* the gas-phase ion-pair formation e⁻ + MoCl2(OMe) → MoCl(OMe)⁺ + Cl⁻ + e⁻: r2SCAN-D4//ωB97X-D3(BJ) (remark: not checked against measurements) thermochemical threshold energy at 0 K 8.02 eV
* orthorhombic MoN (space group Pnma), vacancy-assisted Si migration, replacing molybdenum, paired with a molybdenum vacancy, with b < c < a: RPBE on r2SCAN geometries (remark: not checked against measurements; the perfect host can distort, which makes this less sure; a structure wasn't relaxed in its final electronic state; activation energies built on it missed their lab check) migration barrier (along [010]) 3.12 eV, upper bound on the migration barrier (in all three dimensions) 3.33 eV, top of the highest hop in which the guest moves (above the lowest guest-vacancy pair) 3.12 eV
* Rh(CH2CHCH2)3* fragmentation step giving Rh(CH2CHCH2)2* + CH2CHCH2* on an Rh(211) slab: r2SCAN+rVV10//rev-vdW-DF2 (remark: this method puts whole depositions too far uphill; the slab's lower magnetic state isn't used) reaction energy (each species adsorbed separately) -1.36 eV
* isolated neutral Sr–Mo diatomic system, lowest potential curve found, separated-atom asymptote set to zero: scalar-relativistic Hartree-Fock (remark: not checked against measurements; the basis may hold a barely bound electron too tightly) interaction energy (0.35 Å apart) 6591.6 eV
* (100) HfF4 surface, reaction Hf(NMe2)2* + F* + HNMe2(g) → Hf(NMe2)3* + HF(g) at a top Hf atom (originally bonded to 6 F), 1.52 nm² slab cell: ωB97M-V//r2SCAN+rVV10 (remark: not checked against measurements; a state may be metastable) reaction energy of the ligand's uptake 2.03 eV
* gaseous Ni(allyl)⁻, triplet, anion of: (allyl)nickel: ωB97M-V//ωB97X-D3(BJ) (remark: the singlet is spin-contaminated, so the true gap is probably about twice this) electronic energy of the singlet relative to the triplet 0.11 eV
* 1T-HfS2 (space group P-3m1), B substituting for Hf (BHf): DD-RSH-CAM (remark: this method missed its lab check) transition level above valence band (+1/-1) 0.74 eV, transition level below conduction band (+1/-1) 1.31 eV
* a-Si3N4 with 4.3 NH2/nm² and 4.3 NH/nm², reaction N-H* + MoO2Cl2 → N-MoO2Cl* + HCl at a full inhibitor layer of trichloro(propyl)silane (bound by Si(nPr)Cl3 + H* → SiC3H7Cl2* + HCl; 2.6 per nm²), A = 1.16 nm², P = 10 Pa: transition-state theory on HSE06-D3(BJ)//r2SCAN+rVV10 (remark: not checked against measurements; from a constrained structure, not a true saddle; its edge-sharing tetrahedra may be unusually reactive; one patch of a glass that a learned potential made; the products lie above the transition state; the slab has a lower form; with estimated vibrations) Arrhenius activation energy of the reaction from the adsorbed state (400 °C) 0.85 eV, log10 of the rate constant of the reaction from the adsorbed state in s⁻¹ (400 °C) 6.0, log10 of the reaction probability per collision (400 °C) -6.6